Q: What does MACE-MPA-0 (machine-learned potential) give for intermetallic La₃Ag₃Bi₄ (I4̄3d)?
A: The bulk modulus is 54 GPa.

Q: What does PBEsol give for intermetallic ScZrNi₄Al₂ (P6̄m2)?
A: The bulk modulus is 146 GPa.

Task: estimate the r²SCAN result for intermetallic Ta₅Mo₂ (C2/m).
Answer: bulk modulus 220 GPa

Task: estimate the LDA result for Heusler Co₂FeIn (Fm3̄m).
Answer: bulk modulus 204 GPa